Calculated properties

Zr2Pt2Ga (space group C2/c), (010) surface, 8.4 Å film by PET-OMat-S (machine-learned potential) => surface energy γ 1.54 J/m^2
CaWO4 (space group I41/a), Au substituting for W, 1 in 8 by r2SCAN+D3(BJ) => net μ_spin per cell 3 μ_B, max. atomic spin moment ms 0.627 μ_B
δ-TaNO by r2SCAN+rVV10 => formation energy from the elements -2.14 eV atom⁻¹
triclinic Ge6S3SeTe2 (space group No. 1), Ge_S^{×} (5-fold site), 24-atom cell, from the pure elements by hybrid DFT (HSE06) (remark: doubtful: it includes the strain energy of another functional's geometry) => formation energy 1.58 eV
tetragonal Ir2Rh9Pt (space group No. 123), V_Rh^{×} (site 4 of 4), 48-atom cell by BLYP => electronic density of states near the Fermi level (within about 0.4 eV) 1.334 states/eV per atom
monoclinic In2GaSe3 (space group No. 12), V_In^{×} (next to 1 In and 3 Se), 36-atom cell by HSE06+D3(BJ) (remark: doubtful) => calculated widest band gap in the vicinity of the Fermi level 0.846 eV
monoclinic Pd5Se(100) surface (space group No. 12), 15.4 Å film by MACE-MPA-0 (machine-learned potential) => surface energy γ 1.17 J/m^2
AlB2-type VB2 (space group P6/mmm) by rev-vdW-DF2 => electronic density of states near the Fermi level (within about 0.4 eV) 0.399 states/eV per atom
rhombohedral Ru4Ir(10-11) surface (space group No. 166), 9.2 Å film by hybrid DFT (HSE06) => calculated bandgap 0.00 eV
cubic CrAsSe (space group No. 198) by DFT (r2SCAN) => max. atomic spin moment ms 3.072 μ_B
Mo2SSe2Te, two-dimensional structure by DFT (r2SCAN) (remark: doubtful) => IP 5.59 eV
tetragonal Ta3Au2(001) surface (space group No. 139), 15.2 Å film by WC => electron work function 4.73 eV
CoGaGe, film with its surfaces parallel to the (110) planes, about 10 Å thick (on the ordered crystal's own axes) by MS1 => electron work function 4.67 eV
monoclinic NiB2O4 (nickel(II) metaborate) (space group No. 15) by DFT-PBEsol (remark: not the ground state) => max. atomic spin moment ms 1.602 μ_B
orthorhombic CdHg4SSe4(010) surface (space group No. 44), 8.6 Å film by DFT (LDA) (remark: doubtful: it includes the strain energy of another functional's geometry) => surface energy γ 0.40 J/m^2
Bi2Sb2Ga2Te9, Ge_Sb in a sheet, 1 in 4 by DFT-PBEsol => substitution energy E_sub 0.58 eV